Computed values

r²SCAN+rVV10 shifted to the HSE06 gap predicts that Cl8Li2ReTl (P-1) has a direct-transition absorption coefficient α(589 nm) of 32 per μm.
DFT (r2SCAN) predicts that La2CoAgC (P4/mmm) (remark: The state that began with all its spins parallel has lost its moments, and lies 47 meV per spin above this order in r2SCAN, which is far less than parallel spins do in the model. So its spins don't follow the model, and none of these values can be relied on) has a Néel point of 274 K.
GW (G0W0 from r²SCAN) gives CuHfInS3 (Cmcm) a calculated smallest direct band-gap energy Eg,dir of 1.74 eV, a VBM quasiparticle weight Z of 0.73, a quasiparticle residue at the bottom of the conduction band of 0.76, a calculated Eg^SOC of 1.72 eV and a calculated min. direct gap (incl. SOC) of 1.74 eV.
DFT (r2SCAN) predicts that Ba2Se4V (P21/m) has a Curie temperature of 14 K, a molecular-field ordering temperature of 21 K, an asymptotic Curie temperature of 21 K, a magnon bandwidth of 24 meV, a magnon stiffness constant D of 57 meV Å² and a magnetic exchange stiffness (Aex) of 0.11 pJ/m.
r²SCAN+DMFT at 600 K, paramagnetic predicts that manganese germanium phosphide chalcopyrite (single point on the r2SCAN geometry) has a calculated Eg of 0.90 eV.
r²SCAN+rVV10 predicts that Br8CeHg2K (P-1) has an electric field gradient Vzz at Hg of -37.7 ×10²¹ V/m² and a ηQ(Hg) of 0.30.
DFT (r2SCAN) predicts that the 193Ir Mössbauer parameters of CuIrTi6 (I4/mmm) has a quadrupole splitting (QS) at the Ir site of -2.46 mm/s, an electric field gradient Vzz at Ir of -15.9 ×10²¹ V/m² and a ηQ(Ir) of 0.00.
DFT (r2SCAN) gives AuGa2Sr2 (C2/m) an electric field gradient Vzz at Au of 36.2 ×10²¹ V/m², a ηQ(Au) of 0.31, a magnitude of the Au quadrupole coupling constant of 479 MHz and a highest NQR transition frequency for Au of 243 MHz.
DFT (r2SCAN) predicts that Au2Cu3 (Immm) has an electric field gradient Vzz at Au of -9.38 ×10²¹ V/m², a ηQ(Au) of 0.90, a magnitude of the Au quadrupole coupling constant of 124 MHz and a highest NQR transition frequency for Au of 69.9 MHz.
r²SCAN+rVV10 predicts that BrClTh (P3m1) has a magnetization M of 0.00 Bohr magnetons per atom.
r²SCAN with spin–orbit coupling predicts that EuN4Si2Sr (I-4) has a m_orb(Sr) for M ∥ c of -0.002 μ_B, a m_orb(Eu) for M ∥ c of -0.019 μ_B, an orbital magnetic moment of strontium with spins along the a axis of -0.003 μ_B and an orbital magnetic moment of europium with spins along the a axis of -0.025 μ_B.
r²SCAN+U predicts that F6MnPd (R-3) has a maximum local spin magnetic moment μ_spin within a sphere of 2.55 μ_B.
DFT (r2SCAN) gives GeSbSr4 (C2/c) a magnitude of the Sb quadrupole coupling constant of 87.3 MHz and a highest NQR transition frequency for Sb of 23.5 MHz.
DFT (r2SCAN) predicts that CuVO3 (Im-3) has a magnon bandwidth of 475 meV.
r²SCAN with spin–orbit coupling gives Cr2K3S6Sc (C2/m) an orbital contribution to the Cr magnetic moment with spins oriented along [0.47 0 1] of -0.018 μ_B and an orbital contribution to the Cr magnetic moment with spins oriented along [1 0 −0.11] of -0.017 μ_B.
DFT (r2SCAN) predicts that CCoPtSc2 (P4/mmm) has an electric field gradient Vzz at Pt of 7.83 ×10²¹ V/m² and a ηQ(Pt) of 0.00.